Calculated properties

Formula  Space group  Theory  Theoretical band gap E_g [eV]  expt.
thallium bismuth sulfide  Fd3̄m  r2SCAN meta-GGA  0.38  TlBiS2 (R-3m): band gap 0.4 eV
TlKTe₂  P6̄m2  HSE06 hybrid DFT  0.71  -
CsSb(CO3)F2  P1  r2SCAN meta-GGA  4.68  -
Nb₃HTe₂  Imm2  r2SCAN+rVV10  0.00  -